First-principles data

PtNi₃Cu₂Al₄ [P3m1, no. 156], (112̄0) surface, 4.0 Å film / r2SCAN / calculated band gap: 0.0 eV
InAu2Sb [Pmmn], (100) surface, 8.7 Å film / LDA / work function: 4.6 eV
ZrNiGe [P4/nmm], Bi substituting for Ge, 1 in 8 / LDA (remark: doubtful: it includes the strain energy of another functional's geometry) / substitution energy: 1.7 eV
MgZnO2 [P3m1] / HSE06 / volume: 12 Å³/atom
potassium hexafluorophosphate [R3̄, no. 148], (112̄0) surface, 11.0 Å film / GAM / electron affinity: 1.7 eV
SbAt3 [R-3], sheet, 1 layer / rVV10 / formation energy: -0.3 eV/atom
Ba2CaF6 [Immm], (010) surface, 8.9 Å film / HSE06 / ionization energy: 8.0 eV
Ti₂Ni₂Ga [P4/mbm, no. 127], (101) surface, 9.6 Å film / MACE-MPA-0 (machine-learned potential) / surface energy: 1.9 J/m2
V₆AlSn [Pm3̄, no. 200], germanium on the aluminum site, 1 in 4 / PBEsol+DMFT / largest lasting moment of a d shell in the paramagnet: 0.427 μB / largest instantaneous moment of a d shell: 1.943 μB
TaVB4 [P6/mmm], (11-20) surface, 7.6 Å film / HSE12s / work function: 4.9 eV
HgB₂C₈N₈ [P3̄m1, no. 164], free-standing 2D crystal, 1 layer / HSE06+D3 / calculated band gap: 6.5 eV
Cu₆Zn₅Al [Cmmm, no. 65] / PET-MAD-S 1.6 (machine-learned potential) / bulk modulus: 117 GPa
Pb4Sn3S4Se3 [Cm], neutral Se vacancy (site 2 of 3), 42-atom cell, from the pure elements / PBEsol / formation energy: 2.2 eV
Mg₄Pt₅Al [P4/mmm, no. 123], gallium on the aluminum site, 1 in 4 / r2SCAN+SOC (remark: doubtful: it includes the strain energy of another functional's geometry) / substitution energy: 1.1 eV
Ga₂AlAs₃ [P3m1, no. 156] / r2SCAN / lattice constant a: 4.010 Å / lattice constant c: 19.63 Å
Ba2Rh5Ge4 [Fmmm], neutral Rh vacancy (site 1 of 3), 33-atom cell / r2SCAN / density of states within about 0.4 eV of the Fermi level: 0.410 states/eV per atom